First-principles data

formula & symmetry & case & functional & bulk modulus B [GPa] & experimental value \\
\hline
Mg4Zn3O7 & R-3m & - & SevenNet-l3i5 (machine-learned potential) & 155 & - \\
Ag2ZnSiSe4 & I-4 & - & PET-OMat-S (machine-learned potential) & 51 & - \\
LaGaBi₂O₆ & R3 & - & PBE & 91 & - \\
La4MnFe3Si4 & P-4m2 & - & MACE-MPA-0 (machine-learned potential) & 49 & - \\
Li2TaAsO6 & R-3 & - & PBE & 161 & - \\
HfNbO₄ & Pc & - & PET-OMat-S (machine-learned potential) & 202 & - \\
ScIn₂GaO₆ & R3̄ & ordered R3̄ structure with 100% unlike-atom pairs & SevenNet-0+D3(BJ) (machine-learned potential) & 171 & - \\
CuPt-ordered GaP₀.₅As₀.₅ & - & - & PBEsol & 77 & - \\
NbMoN₂ & P3̄m1 & - & PET-OMAD-S (machine-learned potential) & 330 & - \\
NaCl-type mercury sulfide & - & - & r2SCAN & 77 & HgS (cinnabar, P3121): bulk modulus 19.4 GPa (diamond-anvil powder XRD) \\
Ti₂VCN₂ & P3̄m1 & - & SevenNet-0 (machine-learned potential) & 284 & - \\
MgHg₂S₃ & P3m1 & - & r2SCAN & 58 & - \\
Lu₂Si₃N₄O₃ & P4̄2₁m & - & PBE & 157 & - \\
Ti3ZrSi4 & Pmmm & - & PET-OMAD-S (machine-learned potential) & 127 & - \\
In2PAs & P-4m2 & - & SevenNet-l3i5+D3(BJ) (machine-learned potential) & 60 & - \\
LuSi₂TaO₈ & I4̄m2 & - & SevenNet-l3i5 (machine-learned potential) & 220 & - \\